compound, space group, case, functional, remark, formation energy [eV]
hexagonal BaLaPt8B2, P6/mmm, "neutral C interstitial, supercell size: 36 atoms, reference: pure elements", SevenNet-0 (machine-learned potential), -, 2.31
orthorhombic In2AlN2As, Imm2, "neutral F interstitial, supercell size: 30 atoms, reference: pure elements", SevenNet-l3i5 (machine-learned potential), -, -2.89
monoclinic Ga4AlSb5, Cm, "neutral Ga monovacancy (site 3 of 4), supercell size: 30 atoms, reference: pure elements", DFT-PBEsol, doubtful, 1.89
tetragonal Ca2Pt3CuAl4, P-4m2, "neutral Al monovacancy (site 1 of 3), supercell size: 30 atoms, reference: pure elements", hybrid DFT (HSE06), doubtful: it includes the strain energy of another functional's geometry, 2.26
monoclinic HfV3O8, Cm, "neutral vanadium monovacancy (site 1 of 3), supercell size: 36 atoms, reference: pure elements", DFT-PBEsol, -, 3.40
tetragonal InGaP2, P-4m2, "neutral P antisite on the In site (site 1 of 2), supercell size: 32 atoms, reference: pure elements", DFT (LDA), doubtful: it includes the strain energy of another functional's geometry, 2.12
Pd2CuSn, Pmmm, "neutral H interstitial, 32-atom cell, from the pure elements", DFT (r2SCAN), -, 0.07
rhombohedral Cd3Hg2SeTe4, R3m, "neutral Cd monovacancy (next to 4 Te), supercell size: 40 atoms, reference: pure elements", hybrid DFT (HSE06), doubtful: it includes the strain energy of another functional's geometry, 3.22
rhombohedral CoAg4Al3, R3m, "neutral Al antisite on the Ag site (site 1 of 4), supercell size: 32 atoms, reference: pure elements", DFT (r2SCAN), doubtful: it includes the strain energy of another functional's geometry, 0.20
triclinic Ag5In4, P-1, "neutral Ag monovacancy (next to 6 Ag and 6 In), In-rich case, periodic cell with 36 atoms", PET-OMAD-S (machine-learned potential), doubtful, 0.40
trigonal Mg2Ga, P31m, "neutral Mg antisite on the Ga site (site 2 of 2), Ga-rich case, periodic cell with 54 atoms", rVV10, doubtful: it includes the strain energy of another functional's geometry, 0.89
rhombohedral Hf2Zr2CN3, R-3m, "neutral Hf monovacancy, supercell size: 32 atoms, reference: pure elements", PET-OMAD-S (machine-learned potential), -, 3.09
cubic CaHe2ZrF6, Fm-3m, "neutral Ca monovacancy, supercell size: 40 atoms, reference: pure elements", DFT (r2SCAN), doubtful: the cell's symmetry or starting geometry may have kept it from a lower structure, 16.76
triclinic PbSn2S3, P-1, "neutral Sn antisite on the Pb site, supercell size: 36 atoms, reference: pure elements", vdW-DF-C09, doubtful: it includes the strain energy of another functional's geometry, -0.01
Nb3WSi2C6, P3m1, "neutral Si vacancy (site 1 of 2), 36-atom cell, from the pure elements", vdW-DF-cx, doubtful: it includes the strain energy of another functional's geometry, 4.35
tetragonal Mg8In, I4/mmm, "neutral Mg monovacancy (next to 2 In and 10 Mg), Mg-rich case, periodic cell with 27 atoms", DFT (r2SCAN), -, 0.84
rhombohedral VCoSi, R-3m, "neutral Si antisite on the Co site (next to 2 Si and 6 V), supercell size: 24 atoms, reference: pure elements", r2SCAN+rVV10, -, 0.42
monoclinic BeZn6S4Te3, Cm, "neutral Zn monovacancy (site 2 of 6), supercell size: 28 atoms, reference: pure elements", DFT-PBEsol, -, 2.20
hexagonal MgLaCu, P-62m, "neutral La antisite on the Cu site (9-fold site), supercell size: 27 atoms, reference: pure elements", r2SCAN+SOC, doubtful: it includes the strain energy of another functional's geometry, 1.22
orthorhombic BaAl2Se2Te2, Cccm, "neutral Al monovacancy, supercell size: 28 atoms, reference: pure elements", BLYP, doubtful: it includes the strain energy of another functional's geometry, 3.56
tetragonal UCoGa5, P4/mmm, "neutral U antisite on the Co site, supercell size: 28 atoms, reference: pure elements", DFT-PBEsol, doubtful, 5.29
Pt3Cu2Al10, C2/m, "neutral Al-on-Pt antisite (site 1 of 2), 45-atom cell, from the pure elements", DFT (r2SCAN), doubtful, 3.01
tetragonal BaYCuNiO5, P4mm, "neutral Cu monovacancy, supercell size: 36 atoms, reference: pure elements", hybrid DFT (HSE06), doubtful: it includes the strain energy of another functional's geometry, -2.01
tetragonal SnGe3, I-42d, "neutral Sn monovacancy, Ge-rich case, periodic cell with 32 atoms", DFT-PBEsol, -, 2.53
rhombohedral Mg3Zn4S2Se5, R3m, "neutral Zn monovacancy (site 3 of 4), supercell size: 42 atoms, reference: pure elements", SOGGA11, doubtful: it includes the strain energy of another functional's geometry, 3.63
orthorhombic Cs2Mn3Se4, Ibam, "neutral Se monovacancy, supercell size: 36 atoms, reference: pure elements", TM, not the ground state; doubtful: it includes the strain energy of another functional's geometry, 3.71
monoclinic In5AlAs6, Pm, "neutral In monovacancy (site 4 of 5), supercell size: 24 atoms, reference: pure elements", DFT (r2SCAN), doubtful, 3.83
trigonal SrMg5Bi4, P-3m1, "neutral Mg antisite on the Sr site, supercell size: 40 atoms, reference: pure elements", DFT-PBEsol, -, 2.10
monoclinic Ge9Si5, Cm, "neutral Si monovacancy (site 4 of 5), Si-rich case, periodic cell with 42 atoms", DFT (LDA), doubtful: it includes the strain energy of another functional's geometry, 3.22
monoclinic Ga7AlN5P3, Pm, "neutral Ga monovacancy (site 1 of 7), supercell size: 32 atoms, reference: pure elements", r2SCAN+D3(BJ), doubtful: it includes the strain energy of another functional's geometry, 4.13
tetragonal LaRuGe3, I4mm, "neutral Ge monovacancy (6-fold site), supercell size: 25 atoms, reference: pure elements", PET-MAD-S 1.6 (machine-learned potential), -, 2.10
tetragonal Fe13Co3, P4/mmm, "neutral Fe antisite on the Co site (site 3 of 3), Fe-rich case, periodic cell with 32 atoms", DFT-PBEsol, -, 0.03